Computed values

low-density amorphous structure of InGaZnO4 at 4.75 grams per cubic centimetre, O atom (bonded to 2 In, 1 Ga and 1 Zn; 3.34 Å from the defect) at interstitial H (charge -1; as H on metal; nearest metals In at 1.8 Å, Ga at 2.8 Å, In at 3.1 Å, In at 3.1 Å and Zn at 3.2 Å) by LAK on r2SCAN geometries (remark: such values missed their lab check; a learned potential made the glass; usually not the lowest form at this charge) → NQCC C_Q for ¹⁷O -2.36 MHz